tetragonal YSn2O3Cl [No. 129] by DFT-HSE06 => calculated band gap E_g 2.44 eV
hexagonal ordered AlSb0.25As0.75 [No. 186] by r2SCAN+rVV10 => density ρ 3.89 g/cc, energy above the convex hull of competing phases 27 meV/atom, cohesive energy 3.86 eV/atom